We ran GGA-PBEsol on In3AuAs4 (indium gold arsenide) (I-42m) and found that its calculated band gap is 0.0 eV.
We ran PBEsol+SOC on Ca2IrInN (calcium iridium indium nitride) (P4/mmm) and found that its electronic density of states near the Fermi level (within about 0.2 eV) is 0.499 states/eV per atom.
We ran r²SCAN on InGaAs2O8 (C2) (remark: doubtful: two programs disagree under PBEsol) and found that its average volume per atom is 15 Å³ per atom.
We ran r²SCAN on Cs2MoF5 (cesium molybdenum fluoride) (P4/mmm) (-0.75% isotropic strain within the (001) plane) (remark: not the ground state) and found that its minimum optical phonon frequency ω_min at the Γ point (imaginary modes negative) is 48.65 cm^-1.
When Cu4TiTe4 (copper titanium telluride) (I-42m) (under an applied pressure of 2 GPa) is calculated with r²SCAN, the ΔV/V0 is -3.167 %.
When Fe3Al (Fm-3m) is calculated with AM05 (remark: without LO-TO splitting), the highest phonon wavenumber at q = 0 (without LO–TO splitting) is 381 cm^-1.
We ran M05 on AlBN2 (Pmc21) (under an applied pressure of 4 GPa) and found that its calculated band gap is 6.5 eV.
When SrPb2SnTe4 (strontium lead tin telluride) (P4/mmm) is calculated with GGA-PBEsol (remark: without LO-TO splitting), the highest phonon wavenumber at q = 0 (without LO–TO splitting) is 144 cm^-1.
We ran r2SCAN+rVV10 on Sb2Se3S (Cm) and found that its hole eff. mass (directional harmonic avg.) is 0.362 m₀.
When intermetallic ZrCoAl5 (P4/mmm) is calculated with MACE-MPA-0 (machine-learned potential), the formation energy from the elements is -0.5 eV atom⁻¹.
We ran rev-vdW-DF2 on CeAgGe (cerium silver germanide) (P63mc) and found that its magnetic moment is 0.3 μ_B/atom.
When Cu2CdGeSe3Te (Cm) is calculated with LAK (remark: doubtful: it includes the strain energy of another functional's geometry), the formation energy from the elements is -0.4 eV atom⁻¹.
When intermetallic NiAu2CuSn2 (Immm) (+0.75% strain applied along the [001] axis) is calculated with PET-OMat-S (machine-learned potential), the minimum optical phonon frequency ω_min at the Γ point (imaginary modes negative) is 50.18 cm^-1.
When In3GaN4 (indium gallium nitride) (Pm) is calculated with GGA-PBEsol, the calculated band gap is 0.0 eV.
We ran r²SCAN on Al3Rh3Ni2PdZn3 (Imm2) (remark: doubtful: the cell is unstable against strain in DFT) and found that its bulk modulus K is 187 GPa.
When InNbO4 (indium niobium oxide) (C2/m) is calculated with r²SCAN, the isotropic shear modulus μ (Hill approximation) is 46.36 GPa, the E_Hill is 127.2 GPa, the maximum phonon frequency at Γ (simulation cell) is 900.3 cm^-1, the Poisson's ratio νH in the Hill approximation is 0.372, the longitudinal sound speed in the polycrystalline material is 6.584 km s⁻¹ and the polycrystalline transverse sound velocity is 2.971 km s⁻¹.